{"formula": "a-Al₂O₃ with a surface OH coverage of 7.2 per nm²", "case": "reaction O-H* + Si2H6 → O-SiH2(SiH3)* + H2, cell footprint 1.11 nm²", "xc": "ωB97M-V//r²SCAN+rVV10", "remark": "r2SCAN+rVV10 missed its lab check on barriers; one patch of a glass that a learned potential made; the slab has a lower form", "apparent activation energy relative to the separated reactants [eV]": 0.55}
{"formula": "a-Si₃N₄ with 4.3 NH₂/nm² and 4.3 NH/nm²", "case": "reaction [C2H3O2]* + Hf(OiPr)4 → OiPr* + [C2H3O2]Hf(OiPr)3 (Hf(OiPr)4 = tetraisopropoxohafnium) at a full inhibitor layer of acetic acid (bound by AcOH + NH2* → C2H3O2* + NH3; 4.3 per nm²), cell footprint 1.16 nm²", "xc": "ωB97M-V//r²SCAN+rVV10", "remark": "not checked against measurements; its edge-sharing tetrahedra may be unusually reactive; one patch of a glass that a learned potential made; the slab has a lower form", "apparent activation energy relative to the separated reactants [eV]": 0.95, "reaction energy before product desorption, relative to the separated reactants [eV]": -0.35, "net reaction energy with reactants and products at infinite separation [eV]": -0.39}
{"formula": "bare Ru(0001) slab", "case": "reaction Hf(OtBu)4 → C16H35HfO4* + H* (by C-H scission; Hf(OtBu)4 = tetrakis(tert-butoxo)hafnium) at a full inhibitor layer of butylphosphonic acid (bound by BuPO3H2 → PC4H10O3* + ½ H2; 5.7 per nm²), less one molecule per cell,, cell footprint 1.57 nm²", "xc": "rev-vdW-DF2//r²SCAN+rVV10", "remark": "not checked against measurements; from a constrained structure, not a true saddle; the reference layer relaxed to a lower form", "apparent activation energy relative to the separated reactants [eV]": 3.71, "activation barrier from the adsorbed state [eV]": 4.47, "shift of the transition-state energy by the inhibitor, inhibited less uninhibited surface, each at its best site [eV]": 5.25}
{"formula": "a-HfO₂ with a surface OH coverage of 6.7 per nm²", "case": "reaction Hf(NMe2)4 → HfC8H24N4(H)* (in which the surface's O-H bond parts, with what it took from the surface in brackets; Hf(NMe2)4 = tetrakis(dimethylamido)hafnium) at a full inhibitor layer of ethanethiol (bound by EtSH + OH* → C2H5S* + H2O; 3.3 per nm²), cell footprint 1.19 nm²", "xc": "HSE06-D3(BJ)//r²SCAN+rVV10", "remark": "not checked against measurements; an unconfirmed saddle; one patch of a glass that a learned potential made", "apparent activation energy relative to the separated reactants [eV]": -0.72, "activation barrier from the adsorbed state [eV]": 0.22, "shift of the transition-state energy by the inhibitor, inhibited less uninhibited surface, each at its best site [eV]": 1.76}